First-principles data

## HfF4(-111) surface, reaction Hf* + 4 F* + 4 Hhfac(g) → Hf vacancy + Hf(hfac)4(g) + 4 HF(g) at a top Hf atom (originally bonded to 6 F), 1.78 nm² cell
HSE06-D3(BJ)//r2SCAN+rVV10 results
remark: r2SCAN+rVV10 missed its lab check on which materials etch
overall reaction energy per atom removed: 2.27 eV

## the aqueous cleavage of the Sc-O bond of Sc(OH)2(H2O)-OSi(OH)3 (a cluster model of a silicate of Sc) by HCl, 3 further explicit waters, etchant at 1 mol/L, its parts already together, a path on which the metal first binds the new group
LC-ωPBE-D3(BJ)/SMD//B3LYP-D4 results
remark: this method missed its lab check; includes the metal's uptake of water; the metal may hold too few waters; forms with a further bridge, which can be much lower, were left out
Gibbs energy of the reactant complex relative to the separated reactants (25 °C): -94.8 kJ/mol
Gibbs energy of the first transition state relative to the separated reactants (Sc-Cl forms, 25 °C): -68.5 kJ/mol
Gibbs energy of the first intermediate relative to the separated reactants (with the bond whole and a new group other than water on the metal, 25 °C): -86.7 kJ/mol
Gibbs energy of the second transition state relative to the separated reactants (2 H transfers, 25 °C): -55.7 kJ/mol
Gibbs energy of the second intermediate relative to the separated reactants (with the bond whole and a new group other than water on the metal, 25 °C): -66.5 kJ/mol
Gibbs energy of the third transition state relative to the separated reactants (Sc-O breaks, 25 °C): -41.3 kJ/mol

## intermediate species in the vapor-phase ligand exchange of NiCl2 with In(CH3)3 producing Ni(CH3)Cl and In(CH3)2Cl, triplet, with both the old and the new bonds
ωB97X-D3(BJ) results
Ni-Cl distance (bond that the reaction breaks): 2.24 Å
Ni-Cl Mayer bond order (bond that the reaction breaks): 0.71
In-C distance (bond that the reaction breaks): 2.50 Å
In-C Mayer bond order (bond that the reaction breaks): 0.30
Ni-C distance (bond that the reaction forms): 2.03 Å
Ni-C Mayer bond order (bond that the reaction forms): 0.79

## Ge(110) with H termination away from the reaction site, reaction SnCl3* + H* → SnCl2* + HCl(g) (elimination from an adsorbed fragment; the group's Cl leaves with the other site's H) at two bonded surface atoms (Ge-SnCl3 and Ge-H), 1.36 nm² cell
r2SCAN+rVV10 results
remark: not checked against measurements; the path's product lies well above the lowest
reaction energy (to the separated products): 2.05 eV

## B grain-boundary diffusion in the (11-23)[1-100] symmetric tilt GB of HCP Ru
r2SCAN results
remark: this method missed its lab check
activation energy including any defect formation (along [1-100]): 1.25 eV
activation energy including any defect formation (along [11-2-2]): 1.56 eV
activation energy in the easiest direction minus the bulk's: -0.51 eV
activation energy in the easiest direction minus the bulk's, plus the segregation energy: -2.59 eV

## gas-phase protolysis Sc(Me-amd)Cp2 + HCl → Sc(Me-amd)CpCl + CpH, Me-amd: N,N'-dimethylacetamidinate
ωB97M-V//ωB97X-D3(BJ) results
remark: this method missed its lab check on transition metals' reaction enthalpies
reaction enthalpy at 298 K: -28.1 kJ/mol
Gibbs energy of reaction at 100 °C and 1 bar: -44.1 kJ/mol
Gibbs energy of reaction at 200 °C and 1 bar: -48.2 kJ/mol
Gibbs energy of reaction at 300 °C and 1 bar: -52.2 kJ/mol
Gibbs energy of reaction at 400 °C and 1 bar: -56.1 kJ/mol

## bare cubic TaN(100), distorted, reaction MoO2Cl2 → MoO2Cl* + Cl* (dissociative adsorption), 1.54 nm² cell
r2SCAN+rVV10 results
remark: its electronic state is in doubt; other bonds change too; the ideal slab's distortion is peculiar to this cell; the saddle may be that of another motion
zero-point correction to the activation barrier (from the adsorbed state): 0.01 eV
zero-point correction to the transition-state energy (relative to the separated reactants): 0.06 eV

## rhombohedral perovskite LaAlO3, vanadium-for-aluminum substitution, in its lowest form at each charge
HSE06 results
remark: rough, as the host's stress is far from linear; the supercell may bias an open shell's anisotropy; a doubtful electronic state; not checked against measurements
change in formation energy at a hydrostatic volume change of -1.5% (charge 0): 121 meV
change in formation energy at a hydrostatic volume change of +1.5% (charge 0): -116 meV
change in formation energy at +2% biaxial strain in the (001) plane (charge 0): -284 meV
change in formation energy at -1% strain under uniaxial stress along [100] in the most favourable orientation (charge 0): 14 meV
change in formation energy at +1% strain under uniaxial stress along [100] in the most favourable orientation (charge 0): -45 meV

## dissociation step *Hf(NH)F2 → *HfF2 + *NH on the (100) facet of HfN terminated by both Hf and N
rev-vdW-DF2 results
remark: this method missed its lab check
activation barrier from the adsorbed reactant: 2.03 eV

## elementary step MoO2I2* → MoO2I* + I* on H-covered Mo(321) with 10.8 preadsorbed H atoms per nm², 1.11 nm² cell
rev-vdW-DF2 results
remark: the layer rearranges into a higher form than its reference, and a lower one may exist
Mo-I distance in the transition state (breaking bond): 3.27 Å
magnitude of the transition state's imaginary frequency (rigid slab): 35 cm-1
net Bader charge on the adsorbate in the transition state: -2.06 e
zero-point correction to the forward barrier: -0.01 eV

## cobalt silicide Co2Si (space group Pnma), atomic site-swapping disorder, long-range order parameter 0.51, where 1 is ordered and 0 random, begun with parallel moments
PBEsol results
remark: a cell changed shape, which a film might not allow
root-mean-square displacement of the atoms from their lattice sites: 0.37 Å
largest principal strain against the perfect crystal at equal volume (in any cell, uncertain by up to 2 points): 6.1 %

## rutile TiO2, Zn_{Ti} center, charge -1, spin 1/2, about Cs symmetry, nucleus: Zn with 6 O at 2.05 to 2.11 Å, part of the defect, 2.11 Å from the atom with the most spin
HSE06 results
remark: this charge is never the stable one; the isotropic part lacks core polarization
isotropic ⁶⁷Zn hyperfine coupling a: -9.97 MHz
axial ⁶⁷Zn hyperfine coupling b (A∥ = a + 2b): -0.54 MHz

## F* on Si/Ti-terminated Ti5Si3(0001), 2.1 F atoms/nm², most stable site
rev-vdW-DF2 results
remark: not fully relaxed
height of F above the clean surface's top atoms: 0.96 Å
distance from F to the nearest Ti: 2.11 Å
Bader charge of F: -0.79 e

## layered hexagonal (held flat) Zn0.67Mg0.33O with Ce on 4.17% of the cation sites and compensating vacancies on 4.17% of the cation sites, stress-free, one quasi-random Zn28Mg16Ce2O48 cell
HSE06 on r2SCAN+rVV10 geometries results
remark: not checked against measurements
energy relative to the wurtzite phase: 43.7 meV per formula unit

## bilayer of GaSe-type GaInSe2 (Se-In-Ga-Se from the bottom) on SnSe2 sliding from AbC AccA to AbC BaaB stacking, sites lettered from the bottom, anions in capitals, strained to a common lattice
LDA results
remark: not checked against measurements
peak interlayer shear stress (out of AbC AccA stacking): 411 MPa

## molybdenum silicide MoSi2 (space group I4/mmm), silicon-on-molybdenum-site plus molybdenum monovacancy pair
RPBE results
remark: not checked against measurements; may not be converged with the cell's size
binding energy (positive if they attract) (Mo vacancy and Si on Mo's site): 0.35 eV

## non-crystalline In–Ga–Zn oxide with [In]:[Ga]:[Zn] = 2:1:2, O atom (bonded to 2 In, 1 Ga and 1 Zn at 1.86 to 2.20 Å), defect-free, quenched sample 5
HSE06 on r2SCAN geometries results
remark: such values missed their lab check; a learned potential made the glass
quadrupole coupling C_Q of ¹⁷O: 1.64 MHz

## the aqueous cleavage of the Si-N bond of Si(SiH3)2(NH2)-NHSiH3 (a cluster model of silicon-rich nitride) by H3PO4, 3 further explicit waters, etchant at 1 mol/L, associative path
r2SCAN-D4/SMD//B3LYP-D4 results
remark: this method missed its lab check; no saddle was found, so a constrained structure stands in for it
Gibbs energy of the first transition state relative to the separated reactants (Si-O forms, 25 °C): 15.4 kJ/mol
Gibbs energy of the third transition state relative to the separated reactants (Si-N breaks, 25 °C): -14.6 kJ/mol

## gas-phase dissociative electron attachment e⁻ + SbCl2(OtBu) → SbCl(OtBu)⁻ + Cl
B2GP-PLYP-D3(BJ)//ωB97X-D3(BJ) results
remark: not checked against measurements
thermochemical threshold energy at 0 K: 2.00 eV

## protolytic elimination of C2H6 from Ga(C2H5)F2 + HF to form GaF3 in the gas phase
r2SCAN-D4//ωB97X-D3(BJ) results
reaction enthalpy at 298 K: -64.8 kJ/mol

## cubic La2O3 (space group Ia-3), W_{La} center, on the 24d site with 6 O neighbours at a mean 2.45 Å
HSE06 results
distance from the W atom to its nearest neighbour, O (charge +3): 1.89 Å
displacement of the W atom from the lattice site (charge +3): 0.05 Å
distance from the W atom to its nearest neighbour, O (charge +2): 1.89 Å
displacement of the W atom from the lattice site (charge +2): 0.01 Å
distance from the W atom to its nearest neighbour, O (charge +1): 1.84 Å
displacement of the W atom from the lattice site (charge +1): 0.82 Å

## monoclinic HfO2 (-111) surface after fluorination (18.3 × 10¹⁴ F atoms/cm²), C atom (bonded to 3 H and In; one of 2 alike) of intact adsorbed InMe3, coverage 0.76 per nm²
r2SCAN ΔSCF on r2SCAN+rVV10 geometries results
remark: not checked against measurements; the surface is metastable, as it has a lower form; partly dissociated, with a bond stretched by over 18%; at best metastable, as a reacted form is lower; a bond of the surface opens
core-level C 1s binding-energy shift (relative to C bonded to 3 H and In in gaseous InMe3): 1.12 eV
initial-state part of the C 1s shift (relative to C bonded to 3 H and In in gaseous InMe3): 2.10 eV
final-state (screening) part of the C 1s shift (relative to C bonded to 3 H and In in gaseous InMe3): -0.98 eV

## Al4Sb3As (space group P-43m), Hf_{Al} center, an ordered alloy
r2SCAN+rVV10 with HSE06 band edges + a polaron self-interaction correction results
remark: such peaks were too low in GaN; this method missed its lab check on levels
emission peak if radiative (hole capture at charge 0): 1.06 eV

## amorphous Ga-Zn mixed oxide with a molar Ga-to-Zn ratio of 5:1, O atom (bonded to 3 Ga; 2.40 Å from the defect) at interstitial H (charge -1; as H on metal; nearest metals Ga at 1.6 Å, Ga at 2.1 Å, Ga at 2.5 Å, Ga at 3.0 Å and Ga at 3.7 Å)
HSE06 on r2SCAN geometries results
remark: such values missed their lab check; a learned potential made the glass; usually not the lowest form at this charge; includes a lasting rearrangement of the glass
quadrupole coupling C_Q of ¹⁷O: 5.26 MHz